Calculated properties

Compound & System & Method & Remark & Result \\
\hline
silicon nitride wet-etch step in which water, aided by H3PO4, cleaves the Si-N bond of the model cluster Si(NHSiH3)F2-NHSiH3 in aqueous solution & 1 M etchant, 3 more waters treated explicitly, associative channel & r2SCAN-D4/SMD//B3LYP-D4 & this method missed its lab check & Gibbs energy of the seventh transition state relative to the separated reactants (H transfer, 25 °C) 13.6 kJ/mol; Gibbs energy of the seventh intermediate relative to the separated reactants (adduct, 25 °C) -4.4 kJ/mol; Gibbs energy of the eighth transition state relative to the separated reactants (Si-N breaks, 25 °C) 20.3 kJ/mol; Gibbs energy of the product complex relative to the separated reactants (25 °C) -43.3 kJ/mol \\
aqueous Si-N acid hydrolysis of Si(NH2)3-NHSiH3 (SiN cluster model) with H3O⁺ & 1 M etchant, 3 more waters treated explicitly, associative channel & ωB97M-V/SMD//B3LYP-D4 & this method missed its lab check & Gibbs energy of the seventh transition state relative to the separated reactants (Si-N breaks, 25 °C) -52.8 kJ/mol; Gibbs energy of the product complex relative to the separated reactants (25 °C) -111.2 kJ/mol \\
H2PO4⁻-promoted hydrolytic scission of the Si–N bond of the Si3N4 model cluster Si(NH2)2(OH)-NHSiH3 in water & 1 M etchant, 3 more waters treated explicitly, associative channel & ωB97M-V/C-PCM//B3LYP-D4 & this method missed its lab check & Gibbs energy of the seventh transition state relative to the separated reactants (H transfer, 25 °C) 9.1 kJ/mol; Gibbs energy of the seventh intermediate relative to the separated reactants (adduct, 25 °C) -5.0 kJ/mol; Gibbs energy of the eighth transition state relative to the separated reactants (Si-N breaks, 25 °C) 6.3 kJ/mol; Gibbs energy of the product complex relative to the separated reactants (25 °C) -38.0 kJ/mol \\
aqueous reaction Si(NH2)3-NHSi(NH2)3 + HF + H3O⁺ (Si–N cleavage, silicon nitride cluster model) & extra explicit H2O: 3, etchant: 1 mol/L, preassociated, mechanism: associative & LC-ωPBE-D3(BJ)/SMD//B3LYP-D4 & this method missed its lab check & Gibbs energy of the seventh transition state relative to the separated reactants (H transfer, 25 °C) -128.8 kJ/mol; Gibbs energy of the seventh intermediate relative to the separated reactants (adduct, 25 °C) -139.1 kJ/mol; Gibbs energy of the eighth transition state relative to the separated reactants (Si-N breaks, 25 °C) -114.3 kJ/mol; Gibbs energy of the product complex relative to the separated reactants (25 °C) -168.3 kJ/mol \\
breaking of the Si-N bond in a cluster model of SiCN, Si(CH3)(NH2)2-NHSiH3, on reaction with HF in the aqueous phase & 1 M etchant, 3 more waters treated explicitly, associative channel & PBE0-D3(BJ)/SMD//B3LYP-D4 & this method missed its lab check & Gibbs energy of the seventh transition state relative to the separated reactants (Si-N breaks, 25 °C) 4.7 kJ/mol; Gibbs energy of the product complex relative to the separated reactants (25 °C) -62.3 kJ/mol \\
aqueous cleavage of the Si-N bond of Si(NH2)3-N(SiH3)2 (a cluster model of silicon nitride) by water (helped by NH4⁺) & 1 M etchant, 3 more waters treated explicitly, associative channel & ωB97M-V/C-PCM//B3LYP-D4 & this method missed its lab check & Gibbs energy of the seventh transition state relative to the separated reactants (Si-N breaks, 25 °C) 27.8 kJ/mol; Gibbs energy of the product complex relative to the separated reactants (25 °C) -50.9 kJ/mol \\